VPt2Al4 (R-3m) was studied in HISS (remark: not the ground state), where its theoretical band gap equals 0.00 eV.